Computed values

[DFT-r2SCAN] CuNi4Hf in F-43m, no. 216 (remark: metallic, and in good metals electrons carry most of the heat): electronic thermal conductivity κe at 300 K estimated using the Wiedemann-Franz law = 55 W/mK, K/G = 2.15, speed of sound (longitudinal) = 5.51 km s⁻¹, speed of sound (transverse waves) = 2.95 km s⁻¹, mean sound speed = 3.30 km s⁻¹, Debye temperature θD = 426 K, κ_min = 1.2 W/mK
[DFT-HSE06] NaGaBr4 in Pnma: calculated minimum direct band gap = 4.78 eV, calculated Eg^SOC = 4.68 eV
[DFT-r2SCAN] SrPt2Zn9 in I41/amd: volume-normalized absorption cross section of a small nanosphere in water (400–700 nm) = 17 μm²/μm³, volume-normalized absorption cross section of a small nanosphere in water (700–1350 nm) = 3.7 μm²/μm³
[DFT-r2SCAN] Al4InS7 in Pmn2_1, no. 31: average volume of indium atoms by Bader partitioning = 29.6 Å³, average volume of aluminum atoms by Bader partitioning = 5.2 Å³, average volume of sulfur atoms by Bader partitioning = 33.9 Å³
[DFT-r2SCAN] Fe2CoNi5 in Pbam: minimum Fe–Co interatomic distance = 2.46 angstrom, nearest-neighbour Ni–Ni distance = 2.47 angstrom
[DFT-r2SCAN] SnAl2AgBa in I4mm, no. 107: volume-normalized absorption cross section of a small nanosphere in water (400–700 nm) = 12 μm²/μm³, volume-normalized absorption cross section of a small nanosphere in water (700–1350 nm) = 6.0 μm²/μm³
[r2SCAN+rVV10] Ba3P2Se8 in P21/c: electron effective mass m* = 0.80 m₀
[DFT-r2SCAN] Fe2Sc6Ge in Immm, no. 71: V/N = 20.0 Å³/atom
[DFT-r2SCAN] Hf3NiCu2Zn3 in P-62m: Vzz(Hf) = 8.82 ×10²¹ V/m², electric field gradient asymmetry η at the hafnium nucleus = 0.79, Hf NQCC (absolute value) = 719 MHz, frequency of the uppermost Hf NQR line = 144 MHz, Vzz(Ni) = -0.28 ×10²¹ V/m², electric field gradient asymmetry η at the nickel nucleus = 0.00
[r2SCAN+U+rVV10] FeHBr4 in Cc, no. 9: electron effective mass me* at 14° from the (001) normal = 39 m₀, conduction-band effective mass along b = 47 m₀
[r2SCAN+rVV10] In2Mg3S6 in P3m1, no. 156: V/N = 23.0 Å³/atom
[r2SCAN shifted to the HSE06 gap] PuBa2CsO6 in P2_1/c, no. 14: direct absorption edge (α = 1 μm⁻¹) = 3.49 eV, calculated energy difference ΔE (absorption onset minus band gap) = 0.26 eV, direct absorption edge (α = 10 μm⁻¹) = 3.61 eV, coefficient of direct absorption for 589 nm light = 0.00 per μm, ideal PCE at 0.5 μm absorber thickness (direct transitions only) = 1.3 %
[DFT-r2SCAN] PtPd2Ni4 in Cmmm, no. 65: density of states at the Fermi energy including spin-orbit interaction = 0.88 per eV per atom
[r2SCAN+rVV10] PtCo2Se6 in C2/m, no. 12: wavelength of the dip in reflectivity = 720 nm, reflectivity at the bottom of the spectral dip = 41 %
[DFT-r2SCAN] Zn2Pd6Si in P-62m, no. 189: ωp = 5.63 eV, Fermi-surface rms average of vF = 6.79 ×10⁵ m/s, ρ·λ = 11.8 ×10⁻¹⁶ Ω m², lowest plasma frequency ωp = 5.22 eV, Drude plasma energy (maximum over directions) = 5.83 eV, product of bulk resistivity and mean free path (ρ0λ) along the optimal axis = 11.5 ×10⁻¹⁶ Ω m²
[DFT-r2SCAN] Ca2Ni3Sn2 in Pmma: nickel 3d occupation number per atom = 9.0, occupied Ni 3d band center relative to the Fermi level = -1.63 eV, tin 5s occupation number per atom = 1.6, occupied Sn 5s band center relative to the Fermi level = -7.85 eV, tin 5p occupation number per atom = 3.6, occupied Sn 5p band center relative to the Fermi level = -2.71 eV